HZO (HfZrO$_{4}$) (space group Pc, no. 7), F$_{O}$–Sr$_{Hf}$, atomically ordered alloy, global-minimum geometry for each charge state q | HSE06 (remark: unreliable, as a carrier is only weakly bound; not checked against measurements) | P$_{min}$ (q = -3, E$_{F}$ at VBM), lowest principal value of the elastic dipole tensor P$_{ij}$ (P > 0 for expansion) 12.0 eV | intermediate principal double-force moment of the defect (elastic dipole, positive = expansive), charge -3, Fermi level at the top of the valence band 18.4 eV | elastic dipole tensor, max. principal value (q = -3, E$_{F}$ at VBM, > 0 for expansion) 36.9 eV
4H-silicon carbide, Mg$_{Si}$–P$_{Si}$, lowest-energy structure taken separately for each charge | HSE06 (remark: not checked against measurements) | P$_{min}$ (q = +1, E$_{F}$ at VBM), lowest principal value of the elastic dipole tensor P$_{ij}$ (P > 0 for expansion) 1.9 eV | intermediate principal double-force moment of the defect (elastic dipole, positive = expansive), charge +1, Fermi level at the top of the valence band 6.3 eV | elastic dipole tensor, max. principal value (q = +1, E$_{F}$ at VBM, > 0 for expansion) 12.4 eV
α-quartz germanium dioxide (space group P3$_{1}$21, no. 152), Pt$_{i}$ defect, in the energetically most favorable arrangement on its migration route | r2SCAN (remark: a rival form or path lies close; not checked against measurements) | P$_{min}$ (q = +2, E$_{F}$ at VBM), lowest principal value of the elastic dipole tensor P$_{ij}$ (P > 0 for expansion) -1.7 eV | intermediate principal double-force moment of the defect (elastic dipole, positive = expansive), charge +2, Fermi level at the top of the valence band 2.2 eV | elastic dipole tensor, max. principal value (q = +2, E$_{F}$ at VBM, > 0 for expansion) 5.7 eV
cubic scandium oxide (space group Ia$\bar{3}$, no. 206), Al$_{Sc}$–H$_{i}$, lowest-energy structure taken separately for each charge | HSE06 (remark: not checked against measurements) | P$_{min}$ (q = +1, E$_{F}$ at VBM), lowest principal value of the elastic dipole tensor P$_{ij}$ (P > 0 for expansion) -8.9 eV | intermediate principal double-force moment of the defect (elastic dipole, positive = expansive), charge +1, Fermi level at the top of the valence band -7.0 eV | elastic dipole tensor, max. principal value (q = +1, E$_{F}$ at VBM, > 0 for expansion) -3.6 eV